Calculated properties

Q: What does HSE06+D3(BJ) give for monoclinic V3S2Se3Te (space group Cm)?
A: The maximum local spin moment is 1.150 Bohr magnetons.

Task: estimate the PBEsol+SOC result for trigonal AcCuTeO6 (space group P312) (+3.6% shear strain between [11-20] and [0001]).
Answer: maximum local spin moment 0.888 Bohr magnetons and largest orbital moment magnitude on any atom 0.080 Bohr magnetons

Q: What does r2SCAN give for Cs2MoOBr5 (space group I4mm) (on the lattice of Cs2MoOCl5)?
A: The maximum local spin moment is 0.471 Bohr magnetons.

Task: estimate the CAM-B3LYP result for tetragonal Tl2MnSnS4 (space group I-42m) (remark: doubtful: the result may have an error that comes from the set-up or the analysis).
Answer: maximum local spin moment 4.512 Bohr magnetons